Simulation summary

formula & case & functional & remark & result \\
\hline
α-Al$_2$O$_3$ & Sb$_{\mathrm{Al}}$ center, total magnetic moment 1 μB for q = +1 and 0 μB for q = 0 & HSE06 + one-dimensional multiphonon theory & one charge is never the lowest (negative U); from an extrapolated curve; other routes probably dominate; such values missed their lab check badly, and real capture can be far faster & direct non-radiative multiphonon capture cross-section for electrons at 300 K, defect initially in charge state +1 3.3e-21 cm²; direct non-radiative multiphonon capture cross-section for electrons at 150 K, defect initially in charge state +1 1e-21 cm²; direct non-radiative multiphonon capture cross-section for electrons at 450 K, defect initially in charge state +1 2.2e-20 cm²; electron capture coefficient C$_n$ at 300 K by direct multiphonon capture, initial charge state +1 6.2e-14 cm³/s; E$_σ$ for electron capture near 300 K, initial charge state q = +1 0.09 eV \\
O in place of one Al atom 2.2 Å below the Al/Rh-terminated RhAl(110) surface & O relaxes off the site & BEEF-vdW on rescaled rev-vdW-DF2 geometries & the same calculation in rev-vdW-DF2 missed its lab check on pure metals; metastable, as the impurity lies over 1 eV lower away from the site & O_Al defect formation energy with chemical potentials from gas-phase H$_2$O minus H$_2$ for O and the elemental solid for Al 5.53 eV; seg. energy (ref. like site at depth 4.3 Å, negative favors this site) 0.31 eV \\
bixbyite In$_2$O$_3$ & O$_{\mathrm{i}}$–H$_{\mathrm{i}}$, charge 0, spin 1/2, about C1 symmetry, nucleus: In with 6 O at 2.13 to 2.21 Å, 2.13 Å from the atom with the most spin & r2SCAN on HSE06 geometries & this charge is never the stable one & indium-115 quadrupole coupling constant eQV_zz/h 213 MHz; site spin magnetisation (Voronoi-cell integration) -0.006 electrons \\
H-terminated Si(100)-(2×1) (one H per dimer atom) & band of the rock of CH3 bonded to C (mixed with the C-C stretch of CH3 bonded to C; rock of CH3 bonded to N; the 4th highest in wavenumber of 4 such; 2 modes per cell) at the reacting site after the step Si-H* + Hf(NEtMe)4 → Si-Hf(NEtMe)3* + HNEtMe, cell area 1.2 nm² & r2SCAN+rVV10 & the product may have lower forms & intensity-weighted average harmonic wavenumber 900 cm⁻¹; ν̃_harm with H replaced by ²H 742 cm⁻¹ \\